compound & symmetry & theory & theoretical smallest direct band-gap energy Eg,dir [eV] & theoretical energy gap including spin-orbit interaction [eV] \\
\hline
Cr2LiO6Sb & R3 & HSE06 & 4.14 & 4.13 \\
BLaMoO6 & P2_1 & HSE06 & 5.36 & 5.10 \\